DFT results

[transition-state theory with Eckart tunneling on PW6B95-D3(BJ)//ωB97X-D3(BJ)] gas-phase ligand exchange Cu(iPr-amd) + BH3 → CuH + BH2N(C(CH3)(NCH(CH3)2))(CH(CH3)2), iPr-amd: N,N'-diisopropylacetamidinate (remark: not checked against measurements; in ωB97M-V at 300 °C it's limited by collisions, so only an upper bound; overstated, as the saddle lies below the reactants; the pair may be trapped as a complex): log10 of the rate constant in cm³ molecule⁻¹ s⁻¹ (100 °C, high-pressure limit) = -9.2, log10 of the rate constant in cm³ molecule⁻¹ s⁻¹ (200 °C, high-pressure limit) = -9.2, log10 of the rate constant in cm³ molecule⁻¹ s⁻¹ (300 °C, high-pressure limit) = -9.1, log10 of the rate constant in cm³ molecule⁻¹ s⁻¹ (400 °C, high-pressure limit) = -9.1
[ωB97M-V/SMD//B3LYP-D4] reaction in water of the OH⁻ anion with the silicon nitride model compound SiF3-NH2 to break the Si–N bond, 3 further explicit waters, etchant at 1 mol/L, associative path (remark: this method missed its lab check; in ωB97M-V/SMD it lies below a neighboring minimum, so is no barrier from that side): Gibbs energy of the second transition state relative to the separated reactants (2 H transfers, 25 °C) = 11.9 kJ/mol, Gibbs energy of the fourth transition state relative to the separated reactants (H transfer, 25 °C) = -46.9 kJ/mol
[CCSD(T)//ωB97X-D3(BJ)] gas-phase reaction e + V(SiH3)Cl3 → V(SiH3)Cl2⁺ + Cl + 2e with rearrangement of the fragment ion (remark: not checked against measurements; a large triples correction): thermochemical threshold energy at 0 K = 11.03 eV
[PBEsol ΔSCF on r²SCAN+rVV10 geometries] bare Ru(0001), Cl atom (in Cl4Ta; bonded to Ta) of the adsorbed product of the step TaCl5 → TaCl4* + Cl*, coverage 0.99 per nm² (remark: its lab check passed, but had no case like this; the product may have lower forms): core-level Cl 2p3/2 binding energy (from the Fermi level, calibrated to one measured line) = 198.49 eV
[ωB97X-D3(BJ)] gaseous SeF5⁺, singlet, cation of: selenium pentafluoride: shortest Se-F distance (center to ligand) = 1.642 Å, longest Se-F distance (center to ligand) = 1.662 Å, smallest F-Se-F angle = 90 degrees, largest F-Se-F angle = 180 degrees
[r²SCAN+rVV10] HBr/chlorinated rutile-TiO2(110) (Cl_t 2.6 nm⁻², Cl_br 2.6 nm⁻²), coverage 0.87 per nm², intact (remark: at best metastable, as a reacted form is lower in r2SCAN+rVV10): net Bader charge on the adsorbate = 0.04 e, vacuum level shift on adsorption = -0.15 eV
[DFT-r2SCAN] amorphous InGaZnO4 quenched at 3 K/ps, O atom (bonded to 1 In, 1 Ga and 2 Zn; 3.73 Å from the defect) at an O vacancy (charge 0; the missing O was bonded to 1 In, 1 Ga and 2 Zn; nearest metals Ga at 1.6 Å, Zn at 1.9 Å, Zn at 2.5 Å, In at 2.5 Å and Ga at 3.5 Å) (remark: not checked against measurements; a learned potential made the glass; with the core hole its sign may differ): initial-state O 1s binding-energy shift (relative to its element's mean in the defect-free film) = -0.27 eV, initial-state O 1s binding-energy shift (relative to the same atom without the defect) = -0.23 eV
[ωB97X-D3(BJ)] gaseous Hf(NMe2)3(OMe)⁺, doublet, cation of: tris(dimethylamido)(methoxo)hafnium: Hirshfeld charge on the Hf atom = 0.79 e, least positive Hirshfeld charge on one dimethylamido ligand = -0.04 e, most positive Hirshfeld charge on one dimethylamido ligand = 0.40 e, Hirshfeld charge on the methoxo ligand = -0.14 e, Hirshfeld spin population on the Hf atom = -0.01, lowest Hirshfeld spin population on one dimethylamido ligand = 0.02
[DFT-HSE06] a vacancy of W beside a vacancy of Se in free-standing monolayer 2H-WSe2 (remark: not checked against measurements): formation energy when neutral (from bcc W and solid Se) = 6.85 eV, formation energy when neutral (W-rich) = 5.87 eV, formation energy when neutral (Se-rich) = 4.90 eV
[HSE06 on r²SCAN geometries] amorphous indium gallium zinc oxide with an atomic ratio of In:Ga:Zn = 5:1:6, In atom (neighbours O at 2.09, 2.10, 2.15, 2.17 and 2.27 Å; H at 2.13 Å; nearest metal Ga at 3.02 Å; 2.13 Å from the defect) at interstitial H (charge -1; as H on metal; nearest metals In at 2.1 Å, In at 2.2 Å, In at 2.2 Å, In at 2.9 Å and Zn at 2.9 Å) (remark: such values missed their lab check, which had only other elements; a learned potential made the glass; usually not the lowest form at this charge): quadrupole coupling C_Q of ¹¹⁵In = -200 MHz, field-gradient asymmetry η = 0.59
[r²SCAN+rVV10] SiF4 adsorbed on Si(111), with one H on each top Si atom, coverage 0.87 per nm², intact (remark: not checked against measurements): adsorption energy (negative if bound) = -0.17 eV
[r²SCAN+rVV10 on rescaled rev-vdW-DF2 geometries] substitutional B impurity at a lattice site 1.2 Å beneath the (110) surface of Rh, B relaxes off the site (remark: the same calculation in rev-vdW-DF2 missed its lab check on pure metals): substitution energy (B taken from gaseous BH3 minus 3/2 H2, Rh returned to solid Rh) = -1.09 eV, segregation energy (from the like site 5.2 Å deep, negative if this site is favored) = -1.01 eV
[r²SCAN+rVV10 on rev-vdW-DF2 geometries] bare monoclinic HfO2(001), ordered monolayer of the phosphonic acid C11H25O4P (R-PO(OH)2 → RPO3H* + H*, R = 11-hydroxyundecyl, H* on a surface anion), 2.53 molecules per nm², 2 per cell (remark: this kind of calculation missed its lab check; such changes were mostly too negative; protons moved, so the layer isn't quite the equation's product; includes a rearrangement of the surface): change in work function on coating (the step in the vacuum level, with no band bending) = -1.48 eV
[rev-vdW-DF2//PBE0-D3(BJ)] gas-phase reaction WF6 → WF5 + F: reaction enthalpy at 298 K = 547.9 kJ/mol
[DFT-r2SCAN] amorphous indium gallium zinc oxide with an atomic ratio of In:Ga:Zn = 1:3:6, O atom (neighbours Ga at 1.83 Å (which has 4 O), Zn at 2.05 Å (5 O), Zn at 2.06 Å (4 O), In at 2.20 Å (6 O); 3.7 Å from the defect) at an O vacancy holding one H (charge +1; as H on metal; the missing O was bonded to 2 In, 1 Ga and 1 Zn; nearest metals In at 1.8 Å, Zn at 2.2 Å, Ga at 2.2 Å, In at 2.5 Å and Zn at 3.4 Å) (remark: not checked against measurements; a learned potential made the glass; includes a lasting rearrangement of the glass; without the cell's charged background, about 0.2 eV higher per unit of positive charge; with the core hole its sign may differ): initial-state O 1s binding-energy shift (relative to its element's mean in the defect-free film) = 0.18 eV, initial-state O 1s binding-energy shift (relative to the same atom without the defect) = 0.65 eV
[DFT-HSE06] interstitial-type H defect near the boundary of non-crystalline Al2O3 on non-crystalline SiO2, 1.5 Å into the amorphous SiO2 from interface 2, bonded to 1 O at charge +1, bonded to 1 Al at charge -1, Fermi level at the VBM of amorphous Al2O3, against H2 molecules (remark: one site in one model; the H stays a proton, with its electrons on the stack's own atoms; not checked against measurements): formation energy (charge 0) = 1.96 eV
[CCSD(T)//ωB97X-D3(BJ)] fragmentation of a free RuI molecule into atomic ruthenium and the I⁻ anion upon electron capture (remark: not checked against measurements; an atom's spin-orbit lowering may be too small): thermochemical threshold energy at 0 K = -0.38 eV
[rev-vdW-DF2] the reaction Ru(acac)2(CO)* → Ru(acac)2* + CO* on Ru/Si-terminated CsCl-type RuSi(110), acac: acetylacetonate: Ru-C distance in the transition state (breaking bond) = 2.66 Å, magnitude of the transition state's imaginary frequency (rigid slab) = 73 cm-1, net Bader charge on the adsorbate in the transition state = -0.75 e, zero-point correction to the forward barrier = -0.07 eV
[TASK] interstitial-type H defect near the boundary of non-crystalline ZrO2 on non-crystalline SiO2, 4.6 Å into the amorphous ZrO2 from interface 1, bonded to 1 O at charge +1, bonded to 3 Zr at charge -1 (remark: one site in one model; its depth differs with its charge; the same calculation in HSE06 missed its lab check): transition level above valence band of amorphous ZrO2 (+1/-1) = 3.46 eV
[transition-state theory on r²SCAN+rVV10] amorphous SiO2 dried to 1.4 free OH per nm², with strained Si atoms exposed, reaction GeCl4 → GeCl3* + Cl* (opening one of the surface's Si-O bonds), 1.45 nm² cell, gas at 10 Pa (remark: this method missed its lab check on sticking probabilities; one patch of a glass that a learned potential made; the product can fall back, so it assumes a further step that takes 1 s; the slab has a lower form; with estimated vibrations): log10 of the net rate per site in s⁻¹, ignoring competing reactions (150 °C) = -1.7, log10 of the net rate per site in s⁻¹, ignoring competing reactions (250 °C) = -3.9, log10 of the net rate per site in s⁻¹, ignoring competing reactions (350 °C) = -5.3, log10 of the net rate per site in s⁻¹, ignoring competing reactions (450 °C) = -6.3
[harmonic transition-state theory on optB88-vdW//rev-vdW-DF2] the reaction SiH2OC(CH3)(CHC(CH3)(O))* → SiHOC(CH3)(CHC(CH3)(O))* + H* on Co/Si-terminated CoSi(100) (remark: the same calculation in rev-vdW-DF2 missed its lab check on barriers): log10 of the forward rate constant in s⁻¹ (200 °C) = 9.1, log10 of the forward rate constant in s⁻¹ (300 °C) = 10.0, log10 of the forward rate constant in s⁻¹ (400 °C) = 10.6
[ωB97M-V//ωB97X-D3(BJ)] the gas-phase dissociative ionization e⁻ + NbCl5 → NbCl4 + Cl⁺ + 2 e⁻ (remark: not checked against measurements): thermochemical threshold energy at 0 K = 15.71 eV
[DFT-r2SCAN] Ir (space group Fm-3m), Al-H pair (Al on Ir's site and interstitial H), 108-site supercell, 1.83 Å apart, sharing 3 host neighbours, H beside 3 Ir (remark: not checked against measurements): binding energy (positive if they attract) = -0.033 eV
[DFT-HSE06] threefold-coordinated Ga with a dangling bond, bonded to two As and one O, near the interface of Al2O3 on the cation-terminated In0.5Ga0.5As(001) surface, 0.3 Å into the In0.5Ga0.5As from interface 2, the lower cation-terminated (001) face of In0.5Ga0.5As against Al2O3 (remark: one site in one model; one charge is only metastable; its depth differs with its charge; this method failed its lab check on Si and SiC): transition level above valence band of In0.5Ga0.5As (+1/-1) = 1.04 eV, transition level above valence band of In0.5Ga0.5As (0/-1) = 0.91 eV